| formula | case | theory | shortest interfacial Ta-H bond, adsorbate Ta to substrate H [Å] | largest adsorption-induced change in Ta-Cl bond length [Å] |
|---|---|---|---|---|
| TaCl$_{5}$ adsorbate on Si–CH$_{3}$-functionalized α-cristobalite SiO$_{2}$(101) (Si–CH$_{3}$: 4.9 nm⁻²) | undissociated, 0.61 molecules/nm² | r2SCAN+rVV10 | 2.61 | 0.036 |